First-principles data

When tetragonal Ta4VWMn2 (P4/mmm) (+2% biaxial strain in the (001) plane) is calculated with r2SCAN, the cell volume per atom is 15.6 Å^3/atom.

We ran PET-OMAD-S (machine-learned potential) on Ta4Al3 (I4/mmm) (remark: without LO-TO splitting) and found that its maximum zone-center phonon frequency (no LO-TO splitting) is 303 1/cm.

When trigonal Sn4Ge2STe5 (P3m1) is calculated with PBEsol (remark: doubtful: the gap is so narrow that the bands may be crossed or inverted), the theoretical VBM–CBM gap is 0.14 eV.

We ran BEEF-vdW on monoclinic Y2Mn2Ga2Ge (C2/m) and found that its density of states within about 0.2 eV of the Fermi energy is 0.702 states/eV per atom.

We ran r2SCAN+D3(BJ) on C2H4N2Te2 (P21/c) and found that its cell volume per atom is 16.0 Å^3/atom.

When monoclinic Ni8Sb2P (C2/m) is calculated with r2SCAN, the mass density is 8.996 g cm⁻³, the average nearest-neighbor distance is 2.326 Å, the a is 13.39 Å, the lattice constant b is 4.109 Å, the c-axis lattice parameter is 5.471 Å and the β angle of the conventional unit cell is 114.1 degrees.

We ran PET-OMat-S (machine-learned potential) on VCrP8 (C2) and found that its minimum optical phonon frequency ω_min at the Γ point (imaginary modes negative) is 144.4 1/cm.

We ran PBEsol on PdNi7Ge4 (P-3m1) and found that its formation enthalpy is -0.35 eV/atom.

We ran rev-vdW-DF2 on VSn3Se8 (P-3m1) (-2.25% biaxial strain in the (0001) plane, other dimensions held) and found that its theoretical VBM–CBM gap is 0.00 eV.

When Heusler TiRu2Al is calculated with LDA, the theoretical VBM–CBM gap is 0.00 eV.

We ran HSE06 on rhombohedral K2FeRuO6 (R3m) (-1.5% uniaxial strain along [0001], other dimensions held) and found that its maximum site-projected spin moment is 1.894 μ_B.

We ran SevenNet-0+D3(BJ) (machine-learned potential) on stannite Cu2ZnGeSe4 (+2% biaxial strain in the (100) plane, other dimensions held) and found that its energy relative to the unstrained structure is 7.216 meV per atom and its mean in-plane stress σ∥ (positive = tensile) is 2.545 GPa.

We ran HSE06 on tetragonal In2BAl2P5 (I-4m2) and found that its me* is 0.42 m0.

When trigonal Co2Si3 (P-3m1) (on the lattice of Co2Al3) is calculated with r2SCAN, the density of states within about 0.2 eV of the Fermi energy is 0.336 states/eV per atom.

We ran MS0 on orthorhombic TaV3Pt4 (Pmm2) and found that its formation enthalpy is -0.55 eV/atom.

We ran HSE06 on tetragonal TaMoN (P4/nmm) (+2% uniaxial strain along [001]) and found that its density of states within about 0.2 eV of the Fermi energy is 0.182 states/eV per atom.

We ran r2SCAN on rhombohedral Ta2W3Nb2 (R-3m) and found that its mass density is 15.41 g cm⁻³, its average nearest-neighbor distance is 2.788 Å, its a is 4.569 Å, its c-axis lattice parameter is 19.66 Å and its mean Nb-site bond distance (CN = 8) is 2.804 Å.

We ran r2SCAN on rhombohedral AuGa4Sb (R-3m) and found that its theoretical VBM–CBM gap is 0.00 eV.

When tetragonal MgPt5P (P4/mmm) is calculated with PBEsol, the formation enthalpy is -0.60 eV/atom.

When orthorhombic Sc2TaN3O (Immm) is calculated with PBEsol, the cell volume per atom is 12.5 Å^3/atom.

When Nd2Co2Al (Immm) is calculated with PBEsol+DMFT, the maximum dynamically screened moment of a d shell in the paramagnetic state is 0.168 μ_B, the largest instantaneous d-shell magnetic moment is 1.432 μ_B and the m*/m_band is 1.264.

When cubic MgTaRuCu (F-43m) is calculated with HSE03, the theoretical VBM–CBM gap is 0.00 eV.

We ran r2SCAN on tetragonal TiSnS4 (P-4m2) and found that its me* is 0.53 m0.

When rhombohedral BiFeO3 (R3c) is calculated with HSE06, the theoretical VBM–CBM gap is 3.51 eV.